r2SCAN+rVV10 predicts that H adsorbed on clean Rh(100), coverage 13.9 nm⁻² (A = 1.15 nm² per surface cell) (remark: from a provisional projection; its electronic state is in doubt; r2SCAN+rVV10's magnetism here may be an artefact) has a mean H-Rh ICOHP (added H bonded to 2 Rh) of -2.18 eV and a mean H-Rh bond order ICOBI (added H bonded to 2 Rh) of 0.34.